Simulation summary

r²SCAN predicts that Ti2Pt2InSb [I-42d] (remark: signs depend on the cell's orientation) has a piezoelectric matrix element d14 (strain-charge form) of 7.7 pC/N and a piezoelectric matrix element d36 (strain-charge form) of 7.8 pC/N.

r²SCAN gives GeS2O8 [No. 146] (remark: signs depend on the cell's orientation) a piezoelectric matrix element d11 (strain-charge form) of 0.6 pC/N, a piezoelectric matrix element d14 (strain-charge form) of -8.0 pC/N, a piezoelectric matrix element d15 (strain-charge form) of 4.4 pC/N, a piezoelectric matrix element d22 (strain-charge form) of -0.8 pC/N, a piezoelectric matrix element d31 (strain-charge form) of 0.0 pC/N and a piezoelectric matrix element d33 (strain-charge form) of 1.2 pC/N.